Within rMS-RPBEl, YSc2AlN4 (Pm) is found to have a hole mass (harmonic mean over directions) of 0.521 m_e.
BaEuIr2Ge6 (Amm2) was studied in optPBE-vdW, where its density of states within about 0.2 eV of the Fermi level equals 0.725 states/eV per atom, its spin polarisation near the Fermi level equals 45.51 % and its largest spin moment on one atom equals 6.512 μB.